Relaxed structures from a DFT study of the aqueous equilibrium [Ce(H2O)9]⁴⁺ + C10H12N2O8⁴⁻ ⇌ [Ce(C10H12N2O8)(H2O)2] + 7 H2O; ligand, in any protonation state: ethylenediaminetetraacetate

They can include metastable forms and fragments. Learned potentials proposed many of the starting structures.

A dissolved species (10 C, 1 Ce, 16 H, 2 N and 10 O atoms, singlet), relaxed in B3LYP-D4 in a continuum of water:
39
pbc="F F F"
Ce 1.02 -0.864 -0.303
O 1.682 1.291 -0.085
C 1.483 2.125 0.886
O 1.981 3.25 0.937
C 0.626 1.604 2.03
N -0.255 0.478 1.65
C -0.401 -0.461 2.774
C 0.821 -1.361 2.911
O 1.521 -1.513 1.828
O 1.076 -1.925 3.975
C -1.575 0.956 1.172
C -1.505 1.555 -0.219
N -1.034 0.584 -1.238
C -0.557 1.275 -2.448
C 0.425 0.419 -3.238
O 1.03 -0.505 -2.557
O 0.642 0.644 -4.429
C -2.091 -0.39 -1.586
C -2.109 -1.619 -0.689
O -0.991 -1.888 -0.091
O -3.118 -2.32 -0.603
H 1.342 1.264 2.794
H 0.048 2.43 2.475
H -1.252 -1.129 2.575
H -0.599 0.058 3.727
H -1.974 1.717 1.864
H -2.274 0.11 1.196
H -0.83 2.419 -0.233
H -2.506 1.931 -0.493
H -1.387 1.597 -3.097
H 0 2.176 -2.15
H -3.085 0.085 -1.594
H -1.909 -0.778 -2.601
O 3.522 -1.12 -0.539
O 1.451 -3.249 -1.035
H 2.167 -3.37 -1.68
H 3.98 -0.28 -0.707
H 3.961 -1.504 0.239
H 0.675 -3.691 -1.417

A dissolved species (10 C, 1 Ce, 14 H, 2 N and 9 O atoms, singlet), relaxed in B3LYP-D4 in a continuum of water:
36
pbc="F F F"
Ce 0.804 -1.121 0.799
O 1.196 -1.281 -1.397
C 1.556 -0.368 -2.251
O 1.81 -0.602 -3.43
C 1.715 1.031 -1.676
N 0.948 1.252 -0.43
C 1.686 2.15 0.476
C 2.797 1.413 1.214
O 3.753 2.021 1.693
O 2.624 0.131 1.333
C -0.413 1.771 -0.713
C -1.344 0.699 -1.245
N -1.544 -0.405 -0.274
C -2.081 -1.609 -0.932
C -1.774 -2.868 -0.129
O -0.733 -2.788 0.646
O -2.449 -3.888 -0.26
C -2.42 0.008 0.845
C -1.664 0.557 2.044
O -0.416 0.198 2.125
O -2.23 1.245 2.89
H 1.463 1.784 -2.439
H 2.791 1.132 -1.465
H 2.096 3.026 -0.052
H 0.998 2.519 1.252
H -0.357 2.591 -1.449
H -0.812 2.204 0.213
H -2.314 1.164 -1.493
H -0.953 0.269 -2.175
H -3.164 -1.532 -1.119
H -1.581 -1.738 -1.904
H -2.964 -0.869 1.226
H -3.176 0.736 0.512
O 2.028 -2.808 2.158
H 1.507 -3.532 2.544
H 2.617 -2.493 2.865

A dissolved species (10 C, 1 Ce, 18 H, 2 N and 11 O atoms, singlet), relaxed in B3LYP-D4 in a continuum of water:
42
pbc="F F F"
Ce -0.523 0.954 0.587
O 1.485 1.93 1.224
C 2.677 1.463 1.088
O 3.694 2.039 1.493
C 2.801 0.158 0.307
N 1.595 -0.695 0.364
C 1.615 -1.546 1.574
C 1.104 -0.848 2.827
O 0.176 0.023 2.636
O 1.53 -1.175 3.942
C 1.49 -1.552 -0.85
C 0.06 -1.968 -1.137
N -0.799 -0.804 -1.455
C -0.404 -0.156 -2.724
C 0.497 1.053 -2.547
O 0.514 1.57 -1.367
O 1.121 1.512 -3.51
C -2.223 -1.17 -1.515
C -3.101 0.047 -1.235
O -2.534 0.987 -0.547
O -4.274 0.083 -1.613
H 3.697 -0.391 0.635
H 2.965 0.467 -0.736
H 2.621 -1.958 1.746
H 0.93 -2.394 1.426
H 2.112 -2.455 -0.729
H 1.908 -1.001 -1.701
H -0.377 -2.479 -0.269
H 0.058 -2.683 -1.979
H -1.301 0.227 -3.234
H 0.065 -0.879 -3.41
H -2.494 -1.62 -2.483
H -2.447 -1.91 -0.734
O -1.937 1.983 2.412
O -1.997 -0.977 1.49
O -0.865 3.45 0.191
H -1.486 2.086 3.266
H -2.376 2.832 2.239
H -2.958 -0.854 1.521
H -1.716 -1.089 2.412
H -0.299 3.729 -0.547
H -0.605 4.012 0.94

A dissolved species (10 C, 1 Ce, 16 H, 2 N and 10 O atoms, singlet), relaxed in B3LYP-D4 in a continuum of water:
39
pbc="F F F"
Ce 0.048 -1.043 0.881
O -0.914 -1.564 -1.103
C -1.887 -0.976 -1.725
O -2.398 -1.405 -2.761
C -2.429 0.278 -1.054
N -1.466 0.926 -0.139
C -2.174 1.548 0.993
C -2.567 0.515 2.042
O -1.853 -0.569 2.046
O -3.472 0.74 2.846
C -0.618 1.913 -0.851
C 0.436 1.255 -1.719
N 1.373 0.409 -0.939
C 2.079 -0.546 -1.811
C 2.578 -1.758 -1.035
O 1.956 -2.001 0.078
O 3.482 -2.466 -1.481
C 2.341 1.23 -0.181
C 1.846 1.636 1.199
O 0.927 0.876 1.707
O 2.343 2.597 1.789
H -3.306 -0.06 -0.481
H -2.794 0.985 -1.816
H -3.061 2.115 0.668
H -1.496 2.251 1.498
H -0.153 2.567 -0.103
H -1.247 2.559 -1.488
H -0.033 0.627 -2.487
H 0.996 2.042 -2.254
H 1.374 -0.935 -2.561
H 2.915 -0.074 -2.354
H 3.253 0.641 0.003
H 2.642 2.122 -0.753
O 1.085 -1.709 3.094
O -0.748 -3.381 1.422
H 1.321 -2.647 3.18
H 1.886 -1.213 3.331
H -1.703 -3.444 1.588
H -0.561 -4.04 0.733

A dissolved species (10 C, 1 Ce, 16 H, 2 N and 10 O atoms, singlet), relaxed in B3LYP-D4 in a continuum of water:
39
pbc="F F F"
Ce 0.247 -0.162 -1.332
O 1.44 -2.104 -1.197
C 1.961 -2.665 -0.149
O 2.761 -3.6 -0.2
C 1.559 -2.051 1.186
N 0.284 -1.319 1.086
C -0.855 -2.262 1.108
C -2.044 -1.801 0.277
O -1.767 -0.966 -0.675
O -3.17 -2.254 0.485
C 0.168 -0.301 2.159
C -0.877 0.754 1.849
N -0.571 1.508 0.609
C 0.531 2.472 0.819
C 1.912 1.891 0.553
O 1.94 0.862 -0.236
O 2.919 2.419 1.025
C -1.767 2.201 0.099
C -1.657 2.487 -1.394
O -0.846 1.716 -2.049
O -2.34 3.367 -1.92
H 2.358 -1.342 1.449
H 1.532 -2.827 1.968
H -0.546 -3.218 0.659
H -1.175 -2.477 2.14
H 1.153 0.161 2.3
H -0.093 -0.788 3.114
H -1.868 0.298 1.736
H -0.944 1.447 2.705
H 0.493 2.907 1.831
H 0.429 3.304 0.106
H -2.64 1.543 0.219
H -1.973 3.133 0.65
O 1.773 0.491 -3.252
O -0.656 -1.237 -3.445
H 2.422 1.173 -3.01
H 1.316 0.834 -4.038
H -1.396 -1.843 -3.273
H -0.013 -1.751 -3.961

A dissolved species (10 C, 1 Ce, 14 H, 2 N and 9 O atoms, singlet), relaxed in B3LYP-D4 in a continuum of water:
36
pbc="F F F"
Ce -0.71 -1.163 0.833
O 0.372 -0.859 2.807
C 1.418 -0.13 3.059
O 2.033 -0.164 4.123
C 1.885 0.75 1.906
N 0.788 1.046 0.968
C -0.082 2.115 1.51
C -1.554 1.937 1.172
O -1.919 0.719 0.899
O -2.333 2.887 1.216
C 1.309 1.398 -0.376
C 0.247 1.29 -1.453
N -0.288 -0.088 -1.585
C 0.67 -0.98 -2.274
C 1.63 -1.688 -1.331
O 1.212 -1.813 -0.105
O 2.694 -2.149 -1.736
C -1.586 -0.093 -2.284
C -2.402 -1.333 -1.94
O -2.107 -1.89 -0.802
O -3.3 -1.729 -2.681
H 2.358 1.667 2.294
H 2.66 0.173 1.378
H -0.038 2.099 2.61
H 0.262 3.11 1.188
H 2.156 0.737 -0.597
H 1.703 2.429 -0.369
H 0.679 1.62 -2.413
H -0.593 1.962 -1.237
H 0.119 -1.788 -2.779
H 1.233 -0.438 -3.05
H -1.469 -0.005 -3.376
H -2.18 0.767 -1.941
O -1.669 -3.083 2.072
H -1.114 -3.521 2.739
H -2.084 -3.794 1.555

A dissolved species (10 C, 1 Ce, 16 H, 2 N and 10 O atoms, singlet), relaxed in B3LYP-D4 in a continuum of water:
39
pbc="F F F"
Ce 0.256 -0.671 1.153
O -1.199 -1.722 -0.235
C -1.073 -2.002 -1.493
O -1.884 -2.678 -2.129
C 0.2 -1.494 -2.153
N 0.819 -0.352 -1.447
C 2.286 -0.407 -1.568
C 2.89 -1.422 -0.605
O 2.164 -1.701 0.434
O 4.01 -1.893 -0.802
C 0.289 0.943 -1.941
C -1.117 1.22 -1.446
N -1.196 1.293 0.034
C -0.635 2.562 0.546
C 0.858 2.5 0.831
O 1.337 1.314 1.043
O 1.528 3.531 0.902
C -2.581 1.116 0.502
C -2.632 0.614 1.94
O -1.568 -0.005 2.349
O -3.644 0.761 2.626
H 0.006 -1.252 -3.21
H 0.891 -2.35 -2.139
H 2.61 -0.623 -2.599
H 2.705 0.57 -1.284
H 0.977 1.736 -1.624
H 0.284 0.951 -3.044
H -1.469 2.167 -1.889
H -1.807 0.438 -1.786
H -1.103 2.804 1.512
H -0.854 3.399 -0.137
H -3.175 2.039 0.401
H -3.068 0.339 -0.107
O -0.155 -2.886 2.349
O 1.387 -0.541 3.407
H -0.778 -3.451 1.864
H 0.643 -3.428 2.469
H 1.579 -1.378 3.861
H 2.219 -0.04 3.416

A dissolved species (10 C, 1 Ce, 16 H, 2 N and 10 O atoms, singlet), relaxed in B3LYP-D4 in a continuum of water:
39
pbc="F F F"
Ce 0.287 -0.191 -1.321
O 1.509 -2.109 -1.169
C 2.01 -2.673 -0.112
O 2.824 -3.595 -0.15
C 1.565 -2.076 1.218
N 0.284 -1.361 1.091
C -0.843 -2.318 1.08
C -2.02 -1.863 0.23
O -1.734 -1.01 -0.704
O -3.144 -2.333 0.408
C 0.127 -0.349 2.165
C -0.918 0.699 1.833
N -0.586 1.463 0.605
C 0.505 2.431 0.85
C 1.895 1.858 0.619
O 1.949 0.832 -0.171
O 2.887 2.39 1.12
C -1.772 2.153 0.07
C -1.621 2.453 -1.417
O -0.788 1.691 -2.055
O -2.293 3.334 -1.955
H 2.348 -1.36 1.506
H 1.528 -2.86 1.992
H -0.511 -3.265 0.627
H -1.182 -2.549 2.103
H 1.103 0.12 2.337
H -0.157 -0.844 3.11
H -1.902 0.236 1.692
H -1.012 1.387 2.69
H 0.437 2.862 1.862
H 0.418 3.266 0.138
H -2.644 1.489 0.16
H -1.998 3.079 0.623
O 1.814 0.479 -3.237
O -0.636 -1.271 -3.423
H 2.711 0.712 -2.944
H 1.499 1.251 -3.736
H -0.331 -0.881 -4.259
H -1.606 -1.276 -3.474

A dissolved species (10 C, 1 Ce, 16 H, 2 N and 10 O atoms, singlet), relaxed in B3LYP-D4 in a continuum of water:
39
pbc="F F F"
Ce 1.02 -0.86 -0.307
O 1.692 1.29 -0.083
C 1.489 2.126 0.886
O 1.989 3.251 0.936
C 0.627 1.608 2.027
N -0.256 0.486 1.646
C -0.408 -0.453 2.77
C 0.809 -1.359 2.907
O 1.51 -1.514 1.826
O 1.059 -1.926 3.972
C -1.575 0.967 1.167
C -1.502 1.564 -0.225
N -1.035 0.588 -1.242
C -0.559 1.275 -2.455
C 0.415 0.413 -3.246
O 1.019 -0.511 -2.564
O 0.628 0.632 -4.439
C -2.095 -0.385 -1.584
C -2.108 -1.615 -0.689
O -0.988 -1.886 -0.095
O -3.117 -2.316 -0.599
H 1.34 1.266 2.793
H 0.052 2.437 2.47
H -1.262 -1.116 2.57
H -0.605 0.066 3.722
H -1.972 1.73 1.858
H -2.276 0.124 1.191
H -0.823 2.425 -0.241
H -2.501 1.944 -0.5
H -1.391 1.599 -3.102
H 0.002 2.174 -2.16
H -3.088 0.091 -1.585
H -1.92 -0.771 -2.6
O 3.527 -1.082 -0.541
O 1.489 -3.236 -1.047
H 2.175 -3.341 -1.727
H 3.987 -0.247 -0.355
H 3.944 -1.742 0.037
H 0.707 -3.698 -1.39

A dissolved species (10 C, 1 Ce, 16 H, 2 N and 10 O atoms, singlet), relaxed in B3LYP-D4 in a continuum of water:
39
pbc="F F F"
Ce 1.023 -0.863 -0.3
O 1.679 1.295 -0.079
C 1.476 2.127 0.892
O 1.971 3.254 0.944
C 0.621 1.602 2.036
N -0.255 0.474 1.654
C -0.397 -0.467 2.777
C 0.831 -1.36 2.914
O 1.53 -1.509 1.831
O 1.091 -1.921 3.979
C -1.576 0.947 1.176
C -1.508 1.548 -0.215
N -1.032 0.58 -1.235
C -0.555 1.274 -2.443
C 0.432 0.423 -3.232
O 1.038 -0.501 -2.552
O 0.652 0.651 -4.423
C -2.086 -0.397 -1.586
C -2.104 -1.625 -0.688
O -0.987 -1.891 -0.085
O -3.112 -2.328 -0.604
H 1.339 1.264 2.8
H 0.041 2.426 2.482
H -1.244 -1.14 2.576
H -0.6 0.049 3.73
H -1.979 1.706 1.868
H -2.272 0.099 1.2
H -0.836 2.415 -0.228
H -2.51 1.92 -0.489
H -1.385 1.594 -3.094
H -0.002 2.177 -2.143
H -3.081 0.076 -1.598
H -1.9 -0.785 -2.599
O 3.523 -1.135 -0.529
O 1.427 -3.255 -1.024
H 2.147 -3.385 -1.663
H 3.967 -0.384 -0.956
H 3.986 -1.263 0.316
H 0.65 -3.691 -1.409

A dissolved species with 12 outer waters (10 C, 1 Ce, 40 H, 2 N and 22 O atoms, singlet), relaxed in B3LYP-D4 in a continuum of water:
75
pbc="F F F"
Ce -0.818 -0.179 -0.419
O -0.191 2.003 0.017
C -0.283 2.583 1.162
O 0.492 3.477 1.537
C -1.357 2.074 2.107
N -2.252 1.054 1.522
C -2.568 0.013 2.515
C -1.426 -0.978 2.673
O -0.528 -0.967 1.743
O -1.398 -1.761 3.631
C -3.485 1.658 0.962
C -3.248 2.344 -0.37
N -2.767 1.408 -1.413
C -2.186 2.132 -2.556
C -1.189 1.266 -3.309
O -0.678 0.29 -2.633
O -0.867 1.522 -4.474
C -3.843 0.503 -1.87
C -3.955 -0.777 -1.053
O -2.884 -1.13 -0.418
O -4.997 -1.436 -1.061
H -0.815 1.647 2.962
H -1.928 2.933 2.496
H -3.433 -0.568 2.165
H -2.833 0.437 3.498
H -3.898 2.397 1.671
H -4.239 0.868 0.862
H -2.508 3.146 -0.264
H -4.192 2.817 -0.695
H -2.957 2.515 -3.245
H -1.616 2.996 -2.183
H -4.816 1.019 -1.897
H -3.626 0.17 -2.897
O 1.628 -0.161 -0.318
O -0.238 -2.332 -1.325
H 0.396 -2.37 -2.103
H 2.059 0.573 0.188
H 2.096 -1.011 -0.07
H 0.06 -3.009 -0.666
O 3.953 -2.141 -2.225
H 4.684 -2.746 -2.419
H 3.726 -2.287 -1.277
O 1.475 3.104 -2.024
H 0.934 2.699 -1.315
H 2.061 2.391 -2.325
O 2.883 -2.428 0.297
H 3.071 -2.35 1.267
H 2.176 -3.113 0.255
O 0.699 -4.115 0.483
H 0.57 -4.026 1.462
H 0.688 -5.064 0.288
O 0.54 -3.658 3.167
H -0.166 -3 3.39
H 0.416 -4.4 3.778
O 1.425 -2.459 -3.398
H 2.339 -2.401 -3.038
H 1.339 -1.664 -3.974
O 2.804 1.866 1.078
H 2.214 2.646 1.128
H 3.683 2.195 0.839
O 2.986 -2.26 3.027
H 2.178 -2.805 3.156
H 2.658 -1.337 3.132
O 2.998 0.509 -2.652
H 2.413 0.283 -1.895
H 3.597 -0.263 -2.68
O 1.812 0.269 3.109
H 2.292 0.797 2.433
H 1.025 -0.059 2.634
O 1.261 2.848 4.269
H 1.412 1.914 4.016
H 0.981 3.255 3.426
O 1.48 -0.065 -4.907
H 0.651 0.454 -4.831
H 2.029 0.244 -4.148

A dissolved species with 12 outer waters (10 C, 1 Ce, 40 H, 2 N and 22 O atoms, singlet), relaxed in B3LYP-D4 in a continuum of water:
75
pbc="F F F"
Ce 0.145 -0.165 0.443
O 0.616 2.045 0.765
C 0.291 2.812 1.758
O 0.672 3.979 1.881
C -0.563 2.165 2.834
N -1.342 1.006 2.351
C -1.513 0.019 3.43
C -0.264 -0.827 3.63
O 0.536 -0.885 2.603
O -0.065 -1.434 4.679
C -2.658 1.424 1.806
C -2.544 2.095 0.452
N -1.95 1.21 -0.58
C -1.43 1.991 -1.713
C -0.354 1.229 -2.468
O 0.19 0.245 -1.825
O -0.001 1.576 -3.599
C -2.908 0.188 -1.051
C -2.824 -1.122 -0.286
O -1.853 -1.241 0.545
O -3.633 -2.035 -0.517
H 0.15 1.832 3.603
H -1.216 2.921 3.3
H -2.313 -0.682 3.151
H -1.803 0.492 4.383
H -3.147 2.124 2.505
H -3.299 0.537 1.745
H -1.929 3 0.519
H -3.549 2.422 0.134
H -2.226 2.307 -2.407
H -0.944 2.901 -1.331
H -3.945 0.563 -1.023
H -2.695 -0.068 -2.099
O 2.609 -0.463 0.23
O 0.568 -2.495 -0.331
H 0.872 -2.469 -1.274
H 3.187 0.291 0.533
H 2.818 -1.246 0.799
H -0.249 -3.057 -0.344
O 4.051 1.686 0.924
H 3.678 2.232 0.181
H 5.007 1.635 0.777
O -0.793 -4.225 2.199
H -1.065 -4.289 1.263
H -0.244 -3.427 2.23
O -1.613 -4.137 -0.568
H -2.404 -3.562 -0.57
H -1.367 -4.26 -1.518
O 3.578 -0.976 -2.325
H 3.315 -0.838 -1.385
H 4.503 -1.265 -2.307
O 2.841 1.502 -3.385
H 3.124 0.61 -3.084
H 1.892 1.409 -3.61
O 1.159 -2.105 -2.975
H 2.121 -1.91 -2.907
H 0.746 -1.231 -2.805
O 1.629 5.429 -0.342
H 2.069 4.681 -0.797
H 1.271 4.991 0.46
O 2.512 -2.744 1.736
H 1.926 -2.246 2.341
H 1.898 -2.992 1.015
O -0.716 -4.188 -3.167
H -0.309 -5.007 -3.489
H 0.009 -3.525 -3.16
O 2.635 2.896 -1.025
H 1.838 2.565 -0.56
H 2.693 2.393 -1.877
O 2.819 0.926 3.373
H 2.113 0.338 3.052
H 3.246 1.259 2.559
O -5.575 -1.736 -2.482
H -4.874 -1.821 -1.797
H -5.15 -1.251 -3.205
